Calculated properties

[r²SCAN+U] CuRbO₂(010) in Cmcm: surface energy = 0.32 J m-2
[r2SCAN] Sc6Al2N in Fm-3m, (111) surface: surface energy = 1.29 J m-2
[r2SCAN] zircon-type holmium arsenate(100): surface energy = 0.74 J m-2
[r2SCAN] Zn₂SrN₂(011̄1) in P3̄m1: surface energy = 0.94 J m-2
[r²SCAN+rVV10] La₂CaSb₂(112) in I4/mmm: surface energy = 0.71 J m-2
[r2SCAN] InHf₂N(0001) in P6₃/mmc: surface energy = 1.86 J m-2
[r2SCAN] Zr₄N₅(312̄) in C2/m: surface energy = 1.36 J m-2
[r2SCAN] CuLaBaTe₃(012) in Pnma (remark: perhaps lowered by a distortion): surface energy = 0.43 J m-2
[PBEsol] Bi₂ZnSr(114) in I4/mmm: surface energy = 0.58 J m-2
[r2SCAN] Y2InSn3 in Amm2, (113) surface: surface energy = 0.83 J m-2
[r2SCAN] ScFe3Si2 in P6/mmm, (21-31) surface: surface energy = 2.17 J m-2
[r2SCAN] AlSiCN in Pca21, (100) surface: surface energy = 2.47 J m-2